- Ti4Ir3PtGe4 in P-43m: MN12-L density of states within about 0.4 eV of the Fermi energy 0.967 states/eV per atom
- ordered GeSe0.5Te0.5 in R3m, +3% axial strain along [1-100] at fixed cross-section: HSE06 calculated minimum direct energy gap 1.481 eV
- Pb4Sr2Sb3As in Cm: PET-OMAD-S (machine-learned potential) heat of formation -0.45 eV atom⁻¹
- YCo2P2 in I4/mmm, -0.8% biaxial strain in the (100) plane: r2SCAN magnetic moment per atom 0.32 μ_B/atom
- Ag4PtPd4 in I4/mmm, +2% axial strain along [001] at fixed cross-section: r2SCAN (remark: without LO-TO splitting) top zone-centre optical mode 168 1/cm
- ordered InAs0.4Sb0.6 in Imm2, -3% isotropic strain within the (001) plane: PBEsol strain-induced change in total energy 12.15 meV per atom, mean biaxial stress (tension positive) -2.099 GPa
- AsTeS2 in P1: HSE06+D3(BJ) (remark: doubtful) orientationally averaged effective hole mass (harmonic average) 0.334 m0
- Pt2ReTi3 in P4/mmm: OFR2 mean atomic volume 15.2 Å³/atom
- CdHg4SeTe4 in R3m: PET-OMat-S+D3(BJ) (machine-learned potential) (remark: without LO-TO splitting) top zone-centre optical mode 160 1/cm
- CoFe in Amm2: HSE12 (remark: doubtful: it relaxed to a cell whose proportions differ from the given one's by over 8%) calculated electronic band gap 0.00 eV; vs experiment: CoFe (phase not stated): band gap 0 eV (metallic, no gap)
- B1 sodium bromide: LDA B0 26 GPa; vs experiment: bulk modulus 19.47 GPa (NaCl structure, ultrasonic)
- Zr2HfN3 in P-6m2, fixed HfNb2N3 cell: r2SCAN calculated electronic band gap 0.00 eV